First-principles data

With HSE, we obtain for Ga2SiTe (I-42d) a computed band gap of 1.42 eV. With HSE, we obtain for SrAl2Se4 (Cccm) a computed band gap of 4.10 eV. With HSE06+D3, we obtain for Sb2TeS5 (Cmcm) a computed band gap of 0.54 eV. With r2SCAN+rVV10, we obtain for CsK2SnTe3 (P2_1/c) a computed band gap of 1.45 eV. Calculations on ZrMoO5 (C2/c) with r2SCANh yield a computed band gap of 3.35 eV. Calculations on HBr phase III (Cmc21) with HSE yield a computed band gap of 5.91 eV. Calculations on GdSnTe (P4/nmm) with HSE yield a computed band gap of 0.00 eV. Calculations on HgGa4As4S (R3m) with HSE yield a computed band gap of 1.16 eV.